Computed values

| Compound | Space group | Method | Phonon-limited resistivity at 300 K, with spin-orbit coupling [μΩ cm] | Mean free path of electrons at 300 K, with spin-orbit coupling [nm] |
|---|---|---|---|---|
| InLaSb2 | No. 11 | phonons alone in PBEsol, at 300 K, with spin-orbit coupling | 32.40 | 9.9 |
| Al3ZrHf4C7 | No. 156 | phonons alone in PBEsol, at 300 K, with spin-orbit coupling | 23.36 | 19.5 |
| BeHf2B | No. 38 | phonons alone in PBEsol, at 300 K, with spin-orbit coupling | 48.21 | 2.5 |
| Pt4AsTe2 | No. 160 | phonons alone in PBEsol, at 300 K, with spin-orbit coupling | 29.13 | 6.1 |
| Bi2Tl | No. 191 | phonons alone in PBEsol, at 300 K, with spin-orbit coupling | 45.72 | 2.9 |